Computed values

* tetragonal FrAlGe (100) surface in P4/nmm, 10.8 Å film: DFT (PBEsol) γ_surf 0.42 J/m^2
* Zr3Fe2Rh, (110) film, about 9 Å thick ({110} on the underlying cubic axes), with Co for the outermost Fe: DFT (r2SCAN) (remark: doubtful) WF 3.96 eV
* CeC2, (110) film, about 10 Å thick, with Sr for the outermost Ce: DFT (PBEsol) mean NN distance 1.683 angstrom, distance between the outermost atomic planes 8.196 angstrom, distance from a substituted site to the nearest host atom in the film 2.499 angstrom
* HfTi2Si2 in P4/mbm, (100) surface, 6.9 Å film: DFT (r2SCAN) WF 3.96 eV
* trigonal Hf6VAs2 in P31m, Ta-for-Hf substitution (12-fold site), 1 in 18: optB88-vdW (remark: doubtful: it includes the strain energy of another functional's geometry) substitutional energy 0.20 eV
* tetragonal Ca2AgAl7 in P4mm, Pb-for-Ag substitution, 1 in 4: DFT-LDA density of states N(E) averaged over approximately EF ± 0.4 eV 0.289 states/eV per atom
* orthorhombic Cd4ZnS4Te in Imm2: PET-OMat-S (machine-learned potential) volume 26.7 Å3/atom
* monoclinic Sr2H3B5O11 in C2, neutral missing H atom (2-fold site), 42-atom cell: hybrid DFT (HSE06) calculated largest energy gap near the Fermi level 3.764 eV, calculated gap between the highest occupied and lowest unoccupied levels 3.764 eV, net spin magnetic moment per cell 1 μ_B, maximum spin magnetic moment on a single atom 0.687 μ_B
* tetragonal PtNi3Al4 (100) surface in I4/mmm, 6.2 Å film: BEEF-vdW calculated band-gap energy 0.00 eV
* trigonal VTa4NbC6 in P3m1, Mn-for-vanadium substitution, 1 in 4: AM05 density of states N(E) averaged over approximately EF ± 0.4 eV 0.391 states/eV per atom, spin polarization near the Fermi level 7.59 %, net spin magnetic moment per cell 2.707 μ_B, maximum spin magnetic moment on a single atom 2.172 μ_B
* trigonal HfTi2MoN4 (11-20) surface in P-3m1, 7.3 Å film: r2SCAN+SOC (remark: doubtful: it includes the strain energy of another functional's geometry) γ_surf 2.32 J/m^2
* cubic AuInSb in F-43m, Bi-for-Sb substitution, 1 in 8: rev-vdW-DF2 density of states N(E) averaged over approximately EF ± 0.4 eV 0.542 states/eV per atom
* orthorhombic FeNi4Al3 in Cmmm: PET-OMat-S (machine-learned potential) (remark: not the ground state) volume 11.9 Å3/atom
* RhSb, (001) film, about 10 Å thick, with Ge for the outermost Sb: hybrid DFT (HSE06) (remark: doubtful) density of states N(E) averaged over approximately EF ± 0.2 eV 0.351 states/eV per atom
* orthorhombic Cd2HgTe3 (100) surface in Pmn2_1, 4.6 Å film: HISS conduction band minimum below the vacuum level 3.26 eV
* tetragonal Ca4BiTe2I (100) surface in I4/mmm, 12.7 Å film: DFT (PBEsol) conduction band minimum below the vacuum level 3.03 eV